First-principles data

| crystal | symmetry | functional | result |
|---|---|---|---|
| Sc3Ag2In3 | P-62m | r²SCAN | per-atom electron population of the occupied In(5p) states 2.5; occupied In 5p band centre relative to EF -2.59 eV |
| C₇H₃CdNO₄ | #14 | r2SCAN+rVV10 | per-atom electron population of the occupied N(2p) states 3.6; normalized first moment of the occupied N 2p projected density of states about the VBM -4.19 eV; per-atom electron population of the occupied H(1s) states 0.7; normalized first moment of the occupied H 1s projected density of states about the VBM -5.98 eV |